Computed values

- hexagonal Bi₂Si₃O₉ (P6₃/m, no. 176), vanadium substitutional on Bi, site fraction 1/4: HSE calculated energy of the lowest unoccupied state relative to the highest occupied state 3.183 eV, total magnetization of the cell 2 Bohr magnetons, highest spin moment of any atom 1.864 Bohr magnetons
- orthorhombic ZnVO₃ (Cmcm, no. 63), Cl substitutional on O (4-fold site), site fraction 1/18: HSE calculated energy of the lowest unoccupied state relative to the highest occupied state 0.842 eV, total magnetization of the cell 7 Bohr magnetons, highest spin moment of any atom 1.355 Bohr magnetons
- orthorhombic ordered MgS₀.₂₅Te₀.₇₅ (Pmn2₁, no. 31), Sb substitutional on S, site fraction 1/4: M11 calculated energy of the lowest unoccupied state relative to the highest occupied state 5.150 eV, total magnetization of the cell 1 Bohr magnetons, highest spin moment of any atom 0.458 Bohr magnetons
- SC16 GaAs, Fe substitutional on Ga, site fraction 1/16: r²SCAN calculated energy of the lowest unoccupied state relative to the highest occupied state 0.000 eV
- Ruddlesden–Popper NaNdTiO₄ (P4/nmm, no. 129): AK13 calculated energy of the lowest unoccupied state relative to the highest occupied state 1.407 eV
- antiperovskite Ti₃InN: mBEEF calculated energy of the lowest unoccupied state relative to the highest occupied state 0.000 eV
- monoclinic ordered In₀.₄Ga₀.₆As₀.₆Sb₀.₄ (Cm, no. 8), neutral antisite Ga on the In sublattice, calculated in a cell of 30 atoms: r²SCAN calculated energy of the lowest unoccupied state relative to the highest occupied state 0.000 eV
- monoclinic Sr₂LaTaO₆ (P2₁/c, no. 14), neutral Sr-site vacancy, calculated in a cell of 40 atoms: HISS calculated energy of the lowest unoccupied state relative to the highest occupied state 3.240 eV, total magnetization of the cell 0.000 Bohr magnetons, highest spin moment of any atom 0.750 Bohr magnetons